When a regular Si-Si bond with added H and OH near the interface of nitrided SiO2 on Si(001) (1.2 Å into the Si from interface 1) is calculated with TASK (remark: one site in one model; one charge is only metastable; a lower structure may be missing; includes a wider rearrangement of the stack; the same calculation in HSE06 missed its lab check), the transition level above valence band of Si (+2/0) is -1.12 eV and the transition level above valence band of Si (+1/0) is -3.10 eV.